WAl (space group Fd-3m), (210) surface / r2SCAN / specific surface energy: 2.6 J/m²
W₇PtSe₁₆ (space group P1, no. 1), (001)-oriented surface / r2SCAN+rVV10 / specific surface energy: 0.2 J/m²
CdAsP (space group Pna2₁, no. 33) / r2SCAN+rVV10 / B0: 58 GPa
Co₄La₃Si₄ (space group Immm, no. 71), (107)-oriented surface / r2SCAN / specific surface energy: 1.2 J/m²
Ra5Nb4O15 (space group P-3m1), (0001) surface / r2SCAN / specific surface energy: 0.6 J/m²
SnPb₃Te₄ (space group Pm-3m, no. 221), (100)-oriented surface / r2SCAN+rVV10 / semilocal EA: 3.69 eV / ionization energy (IE) calculated with a semilocal XC functional: 3.90 eV
Sc₅Sb₂ (space group Cmcm, no. 63) / r2SCAN+rVV10 / shear modulus G: 45 GPa / modulus of elasticity in tension: 113 GPa
MnCo7Pd24 (space group Pm-3m), (210) surface / r2SCAN / specific surface energy: 1.8 J/m²
delafossite CuNdO₂ / r2SCAN / B0: 117 GPa
Ti₄Bi₂NaKO₁₂ (space group R3, no. 146) / r2SCAN / heat of formation: -2.7 eV/atom
TbCl₂F (space group C2/c, no. 15) / the free ion's multiplets / free-ion μ_eff of the f ion at 300 K: 9.7 μ_B
Dy₂O₂CN₂ (space group P-3m1, no. 164) / r2SCAN+rVV10 / mass per unit volume: 6.86 g cm⁻³ / formation energy ΔEcp relative to the most competing phases: -71 meV atom⁻¹